[HSE06 hybrid DFT] amorphous magnesium silicon strontium oxynitride (Mg₀.₄₈Si₀.₃₆Sr₀.₁₆O₀.₉₈₉N₀.₂₄₇) (remark: a learned potential made the glass): calculated electronic band gap taking tail states into account = 4.099 eV
[HSE06 hybrid DFT] amorphous zirconium-oxygen (33.3 at.% Zr and 66.7 at.% O), Cu dopant on a Zr site (Cu_{Zr}), averaged over sites (remark: this method failed its lab check; a learned potential made the glass): effective electron–electron correlation energy U (charge state -2) = 2.15 eV
[r2SCAN+rVV10] amorphous Hf₀.₆Ba₀.₂₁La₀.₁₉O₁.₇ (remark: a learned potential made the glass): mass per unit volume = 7.563 g/cm³, Young's modulus = 86.018 GPa, mean number of nearest neighbours around a cation = 6.332, mean nearest-neighbour bond distance = 2.332 Å, formation energy relative to the pure elements = -3.649 eV per atom
[r2SCAN+rVV10] amorphous Zr36Ta33Si31 oxide (remark: a learned potential made the glass): mass per unit volume = 5.134 g/cm³, Young's modulus = 82.410 GPa, mean number of nearest neighbours around a cation = 5.187, mean nearest-neighbour bond distance = 1.936 Å, formation energy relative to the pure elements = -3.189 eV per atom